Simulation summary

a-Co-Fe-P (36 at.% Fe and 20 at.% P, balance Co) was studied in r²SCAN (remark: a learned potential made the glass), where its mass density (ρ) equals 7.627 g/cc, its average CN equals 12.2, its mean bond distance equals 2.526 Å and its formation energy equals -0.126 eV atom⁻¹.
melt-quenched amorphous SiSrON (37.8 at.% Si, 5.2 at.% Sr, 9.7 at.% O and 47.4 at.% N) was studied in r2SCAN+rVV10 (remark: a learned potential made the glass), where its mass density (ρ) equals 3.225 g/cc, its Young's modulus E equals 187 GPa, its mean cationic coordination number ⟨CN⟩ equals 4.39, its mean bond distance equals 1.932 Å and its formation energy equals -1.43 eV atom⁻¹.
melt-quenched amorphous As-S-Sb-Ga (31 at.% S, 17 at.% Sb and 13 at.% Ga, balance As) was studied in r2SCAN+rVV10 (remark: a learned potential made the glass), where its mass density (ρ) equals 4.470 g/cc, its Young's modulus E equals 31.8 GPa, its average CN equals 2.97, its mean bond distance equals 2.468 Å and its formation energy equals -0.186 eV atom⁻¹.
amorphous As5Te60Se35 was studied in r2SCAN+rVV10 (remark: a learned potential made the glass), where its mass density (ρ) equals 5.297 g/cc, its Young's modulus E equals 16.8 GPa, its average CN equals 2.23, its mean bond distance equals 2.669 Å and its formation energy equals 0.0982 eV atom⁻¹.
amorphous B53Zn29Mg18 oxide was studied in r2SCAN+rVV10 (remark: a learned potential made the glass), where its mass density (ρ) equals 3.317 g/cc, its Young's modulus E equals 75.6 GPa, its mean cationic coordination number ⟨CN⟩ equals 3.81, its mean bond distance equals 1.735 Å and its formation energy equals -2.38 eV atom⁻¹.
melt-quenched amorphous zinc aluminum gallium oxide (Zn0.67Al0.25Ga0.08O1.165) was studied in r2SCAN+rVV10 (remark: a learned potential made the glass), where its mass density (ρ) equals 4.854 g/cc, its Young's modulus E equals 104 GPa, its mean cationic coordination number ⟨CN⟩ equals 4.20, its mean bond distance equals 1.924 Å and its formation energy equals -2.07 eV atom⁻¹.
Within r2SCAN+rVV10, melt-quenched amorphous Ta-Al-O (cation ratio Ta:Al = 78:22) (remark: a learned potential made the glass) is found to have a mass density (ρ) of 6.798 g/cc, a Young's modulus E of 86.5 GPa, a mean cationic coordination number ⟨CN⟩ of 5.27, a mean bond distance of 1.921 Å and a formation energy of -3.04 eV atom⁻¹.
amorphous Co38B27Fe21Si14 was studied in r²SCAN (remark: a learned potential made the glass), where its mass density (ρ) equals 7.096 g/cc, its average CN equals 11.6, its mean bond distance equals 2.375 Å and its formation energy equals -0.0837 eV atom⁻¹.
amorphous Ta95Y5 oxide was studied in r2SCAN+rVV10 (remark: a learned potential made the glass), where its mass density (ρ) equals 7.490 g/cc, its Young's modulus E equals 90.6 GPa, its mean cationic coordination number ⟨CN⟩ equals 5.68, its mean bond distance equals 1.977 Å and its formation energy equals -3.06 eV atom⁻¹.
Within r2SCAN+rVV10, melt-quenched amorphous Te-Se-Sb-Ge (27 at.% Se, 25 at.% Sb and 11 at.% Ge, balance Te) (remark: a learned potential made the glass) is found to have a mass density (ρ) of 5.376 g/cc, a Young's modulus E of 19.6 GPa, an average CN of 2.62, a mean bond distance of 2.708 Å and a formation energy of -0.0733 eV atom⁻¹.
Within r²SCAN, a-Fe-Si-B (18 at.% Si and 14 at.% B, balance Fe) (remark: a learned potential made the glass) is found to have a mass density (ρ) of 6.799 g/cc, an average CN of 12.1, a mean bond distance of 2.494 Å and a formation energy of -0.0683 eV atom⁻¹.
Within r2SCAN+rVV10, amorphous Ge20In8Se72 (remark: a learned potential made the glass) is found to have a mass density (ρ) of 4.432 g/cc, a Young's modulus E of 17.2 GPa, an average CN of 2.67, a mean bond distance of 2.443 Å and a formation energy of -0.223 eV atom⁻¹.